Simulation summary

According to DFT-LDA, TiCuAl [No. 156] (on the lattice of NiCuAl) has a calculated energy gap of 0.00 eV.